{"formula": "ScTiW4", "sg": "F-43m, cubic", "xc": "DFT-HSE06", "remark": "doubtful: it includes the strain energy of another functional's geometry", "E_form [eV/atom]": 0.09}